r2SCAN+rVV10 run on BaLaAgTe3 (010) surface in No. 63, top layer Ba, then 2 Te, from the bulk band edges finished: electron affinity = 2.15 eV
DFT-HSE06 run on AlSiP3 (001) surface in No. 62, top layer 2 P, then P, from the bulk band edges finished: electron affinity = 4.49 eV
DFT-HSE06 run on BaAg2MgV2O8 (0001) surface in No. 147, top layer a half layer of Ba, then O, from the bulk band edges finished: electron affinity = 1.51 eV
DFT-r2SCAN run on VIrGe (110) surface in No. 216, top layer VIrGe, then VIrGe, from the bulk band edges finished: electron affinity = 4.20 eV
DFT-HSE06 run on Ge4SeS3 (001) surface in No. 2, top layer 2 Ge, then 2 S, from the bulk band edges finished: electron affinity = 3.43 eV
DFT-HSE06 run on LiCaMgSiN3 (11-1) surface in No. 12, top layer CaN, then LiMg, from the bulk band edges finished: electron affinity = -0.61 eV
r2SCAN+rVV10 run on PaCl5 (110) surface in No. 15, top layer Cl, then Cl and Cl, from the bulk band edges finished: electron affinity = 5.67 eV
DFT-r2SCAN run on CuTi2O5 (100) surface in No. 15, top layer CuO, then O, from the bulk band edges finished: electron affinity = 4.96 eV
r2SCAN+rVV10 run on NaGdSe2 (0001) surface in No. 166, top layer a half layer of Na, then Se, from the bulk band edges finished: electron affinity = 1.28 eV
DFT-HSE06 run on La2MgO4 (111) surface in No. 64, top layer O, then O and La, from the bulk band edges finished: electron affinity = 0.64 eV
DFT-HSE06 run on CuGaSeS in Cc, (110) surface, ending in Se over Ga, from the bulk band edges finished: electron affinity = 3.97 eV
DFT-HSE06 run on Cs2NaAl3F12 (0001) surface in No. 166, top layer a half layer of Na, then Cs, from the bulk band edges finished: electron affinity = -1.25 eV
DFT-r2SCAN run on Sr4PtO6 (10-11) surface in No. 167, top layer O, then 2 Sr, from the bulk band edges finished: electron affinity = 0.36 eV
r2SCAN+rVV10 run on MnPtS4 in C2/m, (100) surface, ending in 2 S over MnPt, from the bulk band edges finished: electron affinity = 5.28 eV
DFT-HSE06 run on Ba6ZrS8 (210) surface in No. 225, top layer S, then Ba4S2, from the bulk band edges finished: electron affinity = 1.71 eV
DFT-HSE06 run on Sr3EuRhO6 in R-3c, (02-21) surface, ending in O (out of SrEuO2) over O, Sr2Rh, O, O and SrEuO2, from the bulk band edges finished: electron affinity = 3.00 eV
DFT-r2SCAN run on Li3As (10-11) surface in No. 194, top layer Li, then 2 Li, from the bulk band edges finished: electron affinity = 1.99 eV
DFT-r2SCAN run on Hf2NiRuSb2 in I-42d, (101) surface, ending in HfSb over Ru, HfSb and Ru, from the bulk band edges finished: electron affinity = 3.66 eV
DFT-HSE06 run on Ge2As2Te5 (0001) surface in No. 164, top layer Te, then As, from the bulk band edges finished: electron affinity = 4.16 eV
DFT-r2SCAN run on MgZn3S4 (110) surface in No. 215, top layer Zn2S2, then MgZnS2, from the bulk band edges finished: electron affinity = 3.70 eV
DFT-r2SCAN run on NaGdO2 (101) surface in No. 141, top layer Na, then O, from the bulk band edges finished: electron affinity = 0.31 eV
DFT-HSE06 run on La4Cu6MnS10 (001) surface in No. 2, top layer a half layer of S, then Cu, from the bulk band edges finished: electron affinity = 3.16 eV
DFT-HSE06 run on C2H3KS3 (001) surface in No. 14, top layer H, then S, from the bulk band edges finished: electron affinity = 2.50 eV
DFT-r2SCAN run on CaRhF6 (0001) surface in No. 148, top layer 3 F, then Rh, from the bulk band edges finished: electron affinity = 8.76 eV